Simulation summary

With PET-MAD-S 1.6 (machine-learned potential), we obtain for Si$_{4}$C$_{3}$Ge (space group Pmc2$_{1}$, #26) a formation energy per atom of 0.06 eV/atom.
Calculations on CuIn2Se3Cl (space group Cm) with r2SCAN+D3(BJ)-ATM (remark: doubtful: it includes the strain energy of another functional's geometry) yield a formation energy per atom of -0.71 eV/atom.
Calculations on AcLaTl$_{2}$Te$_{4}$ (space group P2/m, #10) with hybrid DFT (HSE06) yield a formation energy per atom of -1.33 eV/atom.
With r2SCAN+rVV10, we obtain for Ir$_{2}$Pd$_{2}$CoNi$_{3}$Si$_{4}$ (space group Fmm2, #42) a formation energy per atom of -0.55 eV/atom.
Calculations on InGa$_{2}$Te$_{3}$ (space group Cm, #8) with r2SCAN+D3(BJ) yield a formation energy per atom of -0.42 eV/atom.
With BLYP, we obtain for ScFe2GeC (space group Cmcm) (remark: doubtful: it includes the strain energy of another functional's geometry) a formation energy per atom of -0.31 eV/atom.
With DFT (r2SCAN), we obtain for MgZnO2 (space group P-4m2) a formation energy per atom of -2.23 eV/atom.
With DFT-PBEsol, we obtain for RbCaVI$_{4}$Cl$_{2}$ (space group C2, #5) a formation energy per atom of -1.43 eV/atom.
Calculations on orthorhombic lanthanum cuprate with WC (remark: doubtful: it includes the strain energy of another functional's geometry) yield a formation energy per atom of -2.73 eV/atom.
With hybrid DFT (HSE06), we obtain for Fe$_{3}$CoNi$_{2}$Ge$_{3}$ (space group Amm2, #38) (remark: doubtful: it includes the strain energy of another functional's geometry) a formation energy per atom of -0.10 eV/atom.
With r2SCAN+D3(BJ), we obtain for CdBiS$_{2}$Cl (space group C2/m, #12) a formation energy per atom of -0.88 eV/atom.
Calculations on Sc$_{3}$Pd$_{2}$Zn (space group P4/mmm, #123) with PET-MAD-S 1.6 (machine-learned potential) yield a formation energy per atom of -0.76 eV/atom.
Calculations on Cd$_{2}$OS (space group I$\bar{4}$2d, #122) with DFT-PBEsol yield a formation energy per atom of -0.79 eV/atom.
With hybrid DFT (HSE06), we obtain for La$_{3}$PSe$_{2}$ (space group C2/m, #12) (remark: doubtful: it includes the strain energy of another functional's geometry) a formation energy per atom of -2.14 eV/atom.
With SevenNet-l3i5 (machine-learned potential), we obtain for Ba2Ag3Se2S2 (space group I4/mmm) a formation energy per atom of -0.95 eV/atom.
With DFT-PBEsol, we obtain for V$_{5}$W$_{3}$Sn (space group Imm2, #44) a formation energy per atom of 0.04 eV/atom.
Calculations on MoW5Fe2S8 (space group P1) with hybrid DFT (HSE06) (remark: doubtful: it includes the strain energy of another functional's geometry) yield a formation energy per atom of -0.56 eV/atom.
With r2SCAN+D3(BJ), we obtain for Ru$_{2}$PtAl$_{3}$ (space group Cmmm, #65) a formation energy per atom of -0.97 eV/atom.
With DFT-PBEsol, we obtain for Ca2Al3Se6 (space group C2/m) a formation energy per atom of -1.13 eV/atom.
With hybrid DFT (HSE06), we obtain for Ir3Zn2 (space group R-3m) (remark: doubtful: it includes the strain energy of another functional's geometry) a formation energy per atom of -0.16 eV/atom.
Calculations on Zr4RhGe (space group I422) with SevenNet-0 (machine-learned potential) yield a formation energy per atom of -0.60 eV/atom.
With DFT (r2SCAN), we obtain for PtPdTe$_{2}$Se$_{2}$ (space group Pc, #7) a formation energy per atom of -0.26 eV/atom.
With r2SCAN+D3(BJ), we obtain for a sheet of Ga2Te5 (space group Cmc21) (1 layer) a formation energy per atom of -0.19 eV/atom.
Calculations on Cd3Hg2S4Te (space group Imm2) with DFT (r2SCAN) yield a formation energy per atom of -0.53 eV/atom.